DFT results

PET-MAD-S 1.6 (machine-learned potential) run on Ag2HgSiSe2Te2 (Pm, No. 6) finished: V/N = 28.6 A^3/atom
HSEsol run on ScPt6Cd (P4/mmm) finished: electronic DOS in a window of about ±0.2 eV centered on the Fermi energy = 0.629 states/eV per atom, Hill shear modulus = 83.37 GPa, Hill-averaged Young's modulus = 223.6 GPa, C11 = 316.8 GPa, C12 = 192.8 GPa, C13 = 195.5 GPa